{"formula": "a-InGaZnO4 cooled at a rate of 3 × 10¹² K/s", "case": "O atom (bonded to 3 Ga at 1.84 to 1.89 Å), quenched sample no. 7, free of defects", "xc": "LAK on r2SCAN geometries", "remark": "such values missed their lab check; a learned potential made the glass", "electric quadrupole coupling constant C_Q of the O-17 nucleus [MHz]": 4.71}